Task: estimate the r2SCAN+rVV10 result for GaN (wurtzite), Li content 8.33% and Si content 16.7% of cation sites (no applied stress, one SQS realization with cell contents Ga$_{36}$Si$_{8}$Li$_{4}$N$_{48}$).
Answer: effective coordination number of N 3.7 and average bond distance of N to its bonded neighbors 1.897 Å

Q: What does DFT-PBEsol give for perovskite CaTiO$_{3}$ with 4 Ti replaced by Zr in a supercell of 8 formula units (stress-free P1 structure, one SQS configuration, axes of the pseudocubic cell with a ≤ b ≤ c) (remark: the same calculation in r2SCAN+rVV10 missed its lab check; the cell is polar, so this may be a frozen ferroelectric's response)?
A: The a-axis soft-mode frequency is 64 1/cm, the soft-mode frequency (E ∥ b) is 197 1/cm, the soft-mode frequency ω$_{s}$ in the c direction is 102 1/cm, the fraction of the a-axis ionic permittivity due to the soft mode is 0.52, the soft-mode fraction of the ionic dielectric tensor component ε$_{ion}$,bb is 0.10 and the soft-mode share of the c-axis lattice permittivity is 0.09.

Task: estimate the DD-r2SCAN result for the (Vac$_{Si}$–Zn$_{Si}$) defect complex in silicon-I (net spin moment: 0 μB for charge 0, 1 μB for charge -1) (remark: it has rearranged away from the named sites; such values missed their lab check).
Answer: Franck–Condon energy E$_{FC}$ in final charge state 0, from the ground-state geometry of initial charge state -1 0.04 eV, S$_{HR}$ in charge state 0, from the geometry of charge state -1 1.8, effective phonon energy ħΩ in charge state 0, along the 0/-1 configuration coordinate 22 meV, Franck–Condon energy E$_{FC}$ in final charge state -1, from the ground-state geometry of initial charge state 0 0.04 eV, S$_{HR}$ in charge state -1, from the geometry of charge state 0 1.7 and effective phonon energy ħΩ in charge state -1, along the 0/-1 configuration coordinate 21 meV

Task: estimate the r2SCAN+rVV10 result for zb-AlN:Li,Ti with Li on 4.17% and Ti on 8.33% of cation sites (no applied stress, one SQS realization with cell contents Al$_{42}$Ti$_{4}$Li$_{2}$N$_{48}$).
Answer: average Bader charge of Al 2.49 e, average Bader charge of Li 0.87 e, average Bader charge of Ti 2.03 e and average Bader charge of N -2.38 e

Q: What does PBEsol ΔSCF on r2SCAN+rVV10 geometries give for a C atom (bonded to 3 H and Si; one of 3 alike) of intact adsorbed SiMe3Cl on Mo(110), with half a layer of O in threefold hollows (2×1) (coverage 0.89 per nm²) (remark: its lab check passed, but had no case like this; at best metastable, as a reacted form is lower; the hole is probably overscreened in this small cell)?
A: The BE(C 1s) relative to the Fermi edge with single-line experimental calibration is 284.37 eV.

Task: estimate the LC-ωPBE-D3(BJ)/SMD//B3LYP-D4 with no outer waters and a literature proton hydration energy result for H⁺ release from [Sr(H$_{2}$O)$_{9}$]²⁺ yielding [Sr(OH)(H$_{2}$O)$_{7}$]⁺ + H$_{2}$O in water (remark: the same calculation in ωB97M-V/SMD missed its lab check; the method's mean absolute error on like measurements is 4.1 log units).
Answer: pK_a at 25 °C 16.3

Q: What does a collision-limit estimate on ωB97M-V//PBE0-D3(BJ) with Lindemann falloff give for the gas-phase reaction CH3CHCHC(CH3)O → CH3C(O)CHCHCH2 + H (remark: not checked against measurements)?
A: The common logarithm of an upper bound to k in s⁻¹ at 300 °C, N$_{2}$ bath gas at 100 Pa is -15.4.

Q: What does r2SCAN-D4/SMD//B3LYP-D4 with no outer waters give for the aqueous conversion of [Hf(HO2)2(O2)(OH)2]²⁻ (distorted pentagonal bipyramidal, singlet, ligand bound by 4 O and 1 OH, protonated at O and coordinated O) to [Hf(HO2)(O2)2(OH)]²⁻ (pentagonal bipyramidal, singlet, ligand bound by 5 O and 1 OH, protonated at coordinated O) (balanced by liquid water; ligand, in any protonation state: peroxide) (remark: not checked against measurements)?
A: The standard free energy change ΔG° at 25 °C is -1.5 kJ/mol.

Task: estimate the ωB97M-V//ωB97X-D3(BJ) result for the gas-phase ion-pair formation e⁻ + SiHF2I → SiF2I⁺ + H⁻ + e⁻ (remark: not checked against measurements).
Answer: thermochemical threshold E$_{th}$(0 K) 11.26 eV

Task: estimate the rev-vdW-DF2 result for the reaction SiCl3* → SiCl2* + Cl* on Si-terminated ZrSi2(021) (axes c < a < b) (remark: not checked against measurements).
Answer: energy change of the surface reaction, each species adsorbed on its own -0.67 eV

Task: estimate the DFT (r2SCAN) result for the CsCl-type NiAl(110) / about 10 Å of melt-quenched Ti3SiN4 / CsCl-type NiAl(110) junction (ground state among 3 small samples only, first-named layer at the bottom, close-packed rows parallel across the stack) (remark: a learned potential made the glass).
Answer: net QTAIM charge per unit area of the lower NiAl 4.1 e/nm², Bader charge per area on the Ti$_{3}$SiN$_{4}$ (positive = electron deficit) -5.4 e/nm² and net Bader charge per unit area on the top NiAl 1.3 e/nm²

Q: What does DFT (r2SCAN) give for interstitial Fe diffusion in monoclinic hafnium oxide (path: the lowest for long-range travel, charge +3) (remark: a change of spin could lower the barrier; a rival form or path lies close; the supercell may bias an open shell's anisotropy; not checked against measurements)?
A: The dE_m/dε for in-plane biaxial strain, (001) plane (ε > 0 in tension) is 39 meV/% and the strain derivative of the migration barrier for uniaxial stress along [100] (tensile strain positive) is 31 meV/%.

Task: estimate the r2SCAN-D4/SMD//B3LYP-D4 result for the aqueous cleavage of the Si-C bond of SiF-CH2 at a corner of the cage Si4(CH2)6, whose other corners bear H (a cluster model of SiC) by HF (associative pathway, 3 additional explicit waters, etchant concentration 1 mol/L) (remark: this method missed its lab check; the change with temperature is unreliable).
Answer: log₁₀(k$_{TST}$/s⁻¹) per bond (80 °C, [etchant] = 1 M) -12.4

Q: What does B2GP-PLYP-D3(BJ)//ωB97X-D3(BJ) give for the gas-phase dissociative electron attachment e⁻ + Ru(EtCp)Et → Ru(EtCp) + C2H5⁻ (remark: not checked against measurements)?
A: The thermochemical threshold E$_{th}$(0 K) is 3.59 eV.

Q: What does r2SCAN molecular dynamics give for a recoil event initiated on the oxygen sublattice of MgO (magnesium oxide) (Fm$\bar{3}$m) (primary knock-on atom with 6 bonds to magnesium, 0 K simulation cell of 184 atoms, launched roughly 3° off [100] and 3° from head-on toward a bonded neighbor, launch line passing 0.1 Å from the magnesium atom 2.1 Å ahead) (remark: this method missed its lab check in oxides; from the kinematics of one head-on collision with a free atom)?
A: The kinematic threshold energy E$_{th}$ of incident Xe ions for any lasting lattice damage is 263 eV and the minimum electron kinetic energy to reach the recoil threshold for any residual lattice damage is 500 keV.

Task: estimate the B2GP-PLYP-D3(BJ)//ωB97X-D3(BJ) result for gaseous ZnClI (name: chloroiodozinc) (remark: not checked against measurements; probably a little low, as the bonds to iodine come out too short).
Answer: vertical electron affinity (VEA) 0.32 eV and first VDE of the corresponding monoanion 2.30 eV

Task: estimate the PBEsol on HSE06 geometries result for the (O$_{i}$–Ga$_{Zn}$) defect complex in InGaZnO$_{4}$ (IGZO) (P2/m) (Ga and Zn ordered in rows, charge 0, spin 1/2, about C1 symmetry, nucleus: Ga with 5 O at 1.88 to 1.92 Å, part of the defect, 1.88 Å from the atom with the most spin) (remark: this charge is never the stable one).
Answer: e²qQ/h for ⁶⁹Ga 23.1 MHz and N↑ − N↓ in the atom's Voronoi cell -0.004 electrons

Q: What does r2SCAN+rVV10 give for wurtzite-type AlN with yttrium substituted on 8.33% of the cation sites ((0001)-oriented film at +1% biaxial strain, single Al$_{44}$Y$_{4}$N$_{48}$ special quasirandom structure)?
A: The mean BEC of Al perpendicular to c is 2.56 e, the mean transverse (Born) effective charge Z*$_{T}$ of Al for displacement and polarization along c is 2.72 e, the mean BEC of Y perpendicular to c is 3.18 e, the mean transverse (Born) effective charge Z*$_{T}$ of Y for displacement and polarization along c is 3.38 e, the mean BEC of N perpendicular to c is -2.61 e and the mean transverse (Born) effective charge Z*$_{T}$ of N for displacement and polarization along c is -2.77 e.

Q: What does DFT-PBEsol give for the Al_Sc substitutional defect at the Al$_{3}$Sc(111)/Ru(0001) coincidence-lattice interface (interfacial area of 0.87 nm² per antisite, 3:13 surface-cell matching, rotated 16.1°, strains of 2.7% and 2.7% applied to Ru) (remark: the same calculation in r2SCAN missed its lab check; an idealized interface, with no sites tried inside the Ru; the conductor would break within itself first)?
A: The Rice–Wang strengthening energy per antisite atom on the Al$_{3}$Sc fracture surface (positive if strengthening, negative if embrittling) is 0.50 eV.

Q: What does DFT (r2SCAN) give for Mn$_{Ti}$ in TiSi$_{2}$ (titanium disilicide) (Fddd) (a < b < c) (remark: it's magnetic in only some functionals)?
A: The relaxation volume in a 192-site supercell is -5.7 Å^3, the nearest defect atom–Si distance is 2.50 Å, the Bader charge on the Mn point-defect atom is 0.37 e and the local magnetic moment of the Mn defect atom, positive when parallel to the cell's total moment is 2.37 μB.

Q: What does CCSD(T)//ωB97X-D3(BJ) give for the gas-phase dissociative ionization e⁻ + InMe(NH2)2 → In(NH2)2 + CH3⁺ + 2 e⁻ (remark: not checked against measurements)?
A: The thermochemical threshold E$_{th}$(0 K) is 12.56 eV.

Q: What does r2SCAN on r2SCAN+rVV10 geometries give for the 180° domain wall on (10-10) in wurtzite Al0.926Ca0.037Si0.037N (the zigzag inversion boundary IDB*, one random arrangement of 216 sites) (remark: not checked against measurements)?
A: The domain wall formation energy per unit area is 221 mJ/m² and the average Peierls-type barrier for one-step motion of a flat domain wall is 541 mJ/m².

Q: What does ωB97M-V/C-PCM//B3LYP-D4 give for the breaking of the Si-O bond in a cluster model of SiO$_{2}$, SiF$_{3}$-OSi(OH)$_{3}$, on reaction with HF$_{2}$⁻ in the aqueous phase (associative pathway, 3 additional explicit waters, etchant concentration 1 mol/L) (remark: this method missed its lab check)?
A: The Gibbs free energy of the reactant complex relative to the separated reactants at 25 °C is 2.2 kJ/mol, the relative Gibbs energy of TS1 (Si-F bond forming and H transfer, 25 °C, separated reactants taken as zero) is 6.5 kJ/mol, the ΔG(INT1, adduct) at 25 °C relative to separated reactants is -31.6 kJ/mol, the free energy of the second transition state (Si–F bond formation and hydrogen transfer) with respect to the isolated reactants at 25 °C is -7.6 kJ/mol, the free energy of intermediate 2 (an adduct) with respect to the isolated reactants at 25 °C is -21.1 kJ/mol and the Gibbs energy ΔG at 25 °C of the third intermediate (an adduct) referenced to infinitely separated reactants is -43.5 kJ/mol.

Q: What does r2SCAN+rVV10//rev-vdW-DF2 give for Al(dmap)Cl adsorbed on Al/Ni-terminated NiAl(110) (dmap: 1-dimethylamino-2-propoxide) (remark: the same calculation in rev-vdW-DF2 missed its lab check)?
A: The formation energy (against Al(s), CH4(g), H2O(g), NH3(g), HCl(g) and H2(g)) is 0.21 eV.